Simulation summary

crystal  symmetry  system  theory  result
Ga3TeS2  -  sheet, +1.5% uniaxial strain in its plane, at right angles to a shortest lattice vector  PET-OMAD-S (machine-learned potential)  E_strained − E_unstrained 1.444 meV/atom; uniaxial stress as force per unit width (positive for tension) 0.970 N/m
Al3GaS6  R3  +2.25% uniaxial strain along [0001]  MACE-MPA-0 (machine-learned potential)  E_strained − E_unstrained 3.902 meV/atom; longitudinal stress in uniaxial tension (+) or compression (−) 3.127 GPa